First-principles data

With r2SCAN+rVV10 with HSE06 band edges, we obtain for Ba₂BiSbO₆(101̄4) deposited on CdZnTe₂(112) [zincblende (110)] (remark: this method missed its lab check) a conduction band offset (Ba₂BiSbO₆ relative to CdZnTe₂) of -0.24 eV. Calculations on MoInCaF₆ in P3̄1c with r2SCAN + spin-orbit coupling yield a mL(Mo) with spins along the c direction of -0.074 μ_B and a m_orb(Mo) for M ∥ [1 1̄ 0] of -0.067 μ_B. Calculations on SnZn₂Rh₄Mn in P4/mmm with r2SCAN + spin-orbit coupling yield a m_orb(Mn) for M ∥ b of 0.023 μ_B, a m_orb(Rh) for M ∥ b of -0.005 μ_B and a mL(Mn) with spins along the c direction of 0.024 μ_B. Calculations on IrLi₂O₃ in P1̄ with DFT (r2SCAN) yield a mean Bader charge on lithium atoms of 0.90 e, a mean Bader charge on iridium atoms of 1.64 e and a mean Bader charge on oxygen atoms of -1.15 e. Calculations on F_Se in SnZnCu₂SeS₃ in P1 with hybrid DFT (HSE06) yield a (+1/-1) charge transition level above the VBM of 0.71 eV and a (+1/-1) charge transition level below the CBM of 0.45 eV. With r2SCAN with HSE06 band edges, we obtain for Mg on Y's site in Ba2YTaO6 in I4/m (in the growth that favours it most) a defect formation energy at mid-gap of -0.43 eV. Calculations on recoil-free γ-ray resonance absorption by gold-197 in Au₂PtSc₈ in C2/m with DFT (r2SCAN) yield an Au quadrupole splitting of -2.03 mm/s, an electric field gradient Vzz at Au of -18.7 ×10²¹ V/m² and an Au-site field-gradient asymmetry parameter of 0.36. With r2SCAN + spin-orbit coupling, we obtain for HfMn4Ga in F-43m a mL(Mn) with spins along the c direction of 0.007 μ_B and a μ_orb of Mn (spins ∥ a) of 0.005 μ_B. Calculations on RuZnCa₂O₆ in C2/m with hybrid DFT (HSE06) yield an ε_inf of 7.19, a n of 2.68, a birefringence Δn of 0.387, a below-gap reflectance of 0.209 and an electronic contribution to the polarizability of 18.5 Å³ per formula unit. Calculations on chalcopyrite SnMgAs₂ with r2SCAN+rVV10 yield a square root of the c-axis mean-square displacement (MSD) of Mg at 298 K of 0.125 angstrom, an rms vibrational amplitude of magnesium in a direction perpendicular to c at 298 K of 0.121 angstrom, a square root of the c-axis mean-square displacement (MSD) of Sn at 298 K of 0.100 angstrom, an rms vibrational amplitude of tin in a direction perpendicular to c at 298 K of 0.107 angstrom, a square root of the c-axis mean-square displacement (MSD) of As at 298 K of 0.108 angstrom and an rms vibrational amplitude of arsenic in a direction perpendicular to c at 298 K of 0.106 angstrom. With DFT (r2SCAN), we obtain for recoil-free γ-ray resonance absorption by gold-197 in AuRb₂F₄ in P4/mmm an Au quadrupole splitting of 2.41 mm/s, an electric field gradient Vzz at Au of 22.7 ×10²¹ V/m² and an Au-site field-gradient asymmetry parameter of 0.00. Calculations on Tiᵢ in normal spinel TiMg₂O₄ in Fd3̄m with r2SCAN with HSE06 band edges yield a number of unpaired electrons in the 0 charge state of 2. Calculations on IrSr₄Ba in C2/m with DFT (r2SCAN) yield an electric field gradient Vzz at Ba of 1.73 ×10²¹ V/m², a Ba-site field-gradient asymmetry parameter of 0.02, an unsigned quadrupole coupling constant (QCC) of Ba of 9.85 MHz, a frequency of the uppermost Ba NQR line of 4.93 MHz, an electric field gradient Vzz at Ir of -11.2 ×10²¹ V/m² and an Ir-site field-gradient asymmetry parameter of 0.26. With DFT (r2SCAN), we obtain for Cu₃PtNi₃ in P6₃/m an electric field gradient Vzz at Pt of -2.23 ×10²¹ V/m² and a Pt-site field-gradient asymmetry parameter of 0.00. Calculations on BeMgS₂ in Cm with DFT (r2SCAN) yield an RMS atomic displacement (Mg, a axis, 298 K) of 0.104 angstrom, a √⟨u_b²⟩ of Mg at 298 K of 0.101 angstrom, a square root of the c-axis mean-square displacement (MSD) of Mg at 298 K of 0.096 angstrom, an RMS atomic displacement (Be, a axis, 298 K) of 0.095 angstrom, a √⟨u_b²⟩ of Be at 298 K of 0.101 angstrom and a square root of the c-axis mean-square displacement (MSD) of Be at 298 K of 0.096 angstrom. Calculations on MoV₃O₆ in R3 with r2SCAN+U yield a single-axis rms displacement u_rms (V, 298 K) of 0.063 angstrom, a single-axis rms displacement u_rms (Mo, 298 K) of 0.060 angstrom and a single-axis rms displacement u_rms (O, 298 K) of 0.074 angstrom. With DFT (r2SCAN), we obtain for recoil-free γ-ray resonance absorption by iridium-193 in IrRh₄Mo in Cmmm an Ir quadrupole splitting of -0.85 mm/s, an electric field gradient Vzz at Ir of -5.22 ×10²¹ V/m² and an Ir-site field-gradient asymmetry parameter of 0.57. Calculations on V₄MnCoO₁₂ in P1 with r2SCAN+U yield an RMS atomic displacement (V, a axis, 298 K) of 0.081 angstrom, a √⟨u_b²⟩ of V at 298 K of 0.095 angstrom, a square root of the c-axis mean-square displacement (MSD) of V at 298 K of 0.095 angstrom, an RMS atomic displacement (O, a axis, 298 K) of 0.117 angstrom, a √⟨u_b²⟩ of O at 298 K of 0.123 angstrom and a square root of the c-axis mean-square displacement (MSD) of O at 298 K of 0.123 angstrom. Calculations on FeCr₂N in Cmcm with r2SCAN + spin-orbit coupling yield a m_orb(Fe) for M ∥ b of 0.059 μ_B, a μ_orb of Cr (spins ∥ a) of -0.018 μ_B and a μ_orb of Fe (spins ∥ a) of 0.054 μ_B. Calculations on GaAu₂Ba₆ in Fmmm with r2SCAN+rVV10 yield a Ga 4p orbital occupancy per atom of 3.3 and a normalized first moment of the occupied Ga 4p projected density of states about EF of -0.85 eV. With r2SCAN+rVV10 with dielectric-dependent hybrid r2SCAN band edges, we obtain for CdGeAs₂(101) deposited on AgInS₂(101), coincidence cell 2 (remark: this method missed its lab check) a valence band offset (CdGeAs₂ relative to AgInS₂) of 0.64 eV and a conduction band offset (CdGeAs₂ relative to AgInS₂) of -0.66 eV. With DFT (r2SCAN), we obtain for Ba8PdAu2P in P2/m an electric field gradient Vzz at Au of -7.95 ×10²¹ V/m², an Au-site field-gradient asymmetry parameter of 0.86, an unsigned quadrupole coupling constant (QCC) of Au of 105 MHz and a frequency of the uppermost Au NQR line of 58.7 MHz. Calculations on C2/m Sc2Si2O7(010) on Fm-3m PbS(111) with r2SCAN+rVV10 with HSE06 band edges (remark: this method missed its lab check) yield a conduction band offset (Sc₂Si₂O₇ relative to PbS) of 2.52 eV. With r2SCAN+rVV10 shifted to the HSE06 gap, we obtain for Zr₂AtBr₅ in Amm2 an index of refraction n for 589 nm light of 1.72.